DFT results

Q: What does r²SCAN molecular dynamics give for the recoil ejection of SiH from the surface of fully H-passivated, Si-terminated 4H-SiC(0001), one H per top Si (recoil: 13.21 eV to whole SiH, direction: outward normal, Si-C bonds to surface: 3, depth of group's Si below highest atom: 1.49 Å, cell: 0.98 nm², temperature: 0 K, one trajectory)?
A: The net rise of the SiH over the first 100.53 fs is 3.52 Å, the net rise of the SiH over the first 124.87 fs is 4.01 Å and the net rise of the SiH over the first 150.03 fs is 4.50 Å.